moissanite-6H (SiC), Ga substituting for Si (site 1 of 3), doped with 16.7% gallium; HSE06 hybrid DFT; calculated widest gap in the density of states around EF: 0.754 eV; calculated gap between the highest occupied and lowest unoccupied levels: 0.000 eV [measured: undoped SiC (6H, P63mc): band gap = 3.0 eV (300 K)]